Calculated properties

At the r2SCAN meta-GGA level, Cs3 Na2 O18 Ti8 (C2/m) shows an atomic volume of 14.9 Å³ per atom. According to r2SCAN meta-GGA, Ca1 Co1 Si2 (R-3m) has a total magnetic moment per atom of 0.21 μ_B/atom. According to the study of a defect (r2SCAN, against HSE06's band edges), an interstitial H atom (H<sub>i</sub>) in Ga2 Li1 O13 Ta3 Zr1 (P2<sub>1</sub>) has a mid-gap defect formation energy in the most favourable chemical-potential limit of -0.35 eV. At the r2SCAN meta-GGA level, MoIr2 (P21/m) (elements: metals) shows a lowest formation energy of an A<sub>B</sub> + B<sub>A</sub> antisite defect pair of 0.14 eV.